DFT results

Calculations on a (10-11)-oriented 2H-silver nickel oxide surface (P63/mmc) (terminated by a half-occupied layer of Ni over O) with r²SCAN yield a mean tensile surface stress (τ_11 + τ_22)/2 of 1.3 N/m. Calculations on the (100) surface of Sc2Pd2In (P4/mbm) (ending in half a plane of In over Pd) with r²SCAN yield a mean tensile surface stress (τ_11 + τ_22)/2 of 1.3 N/m.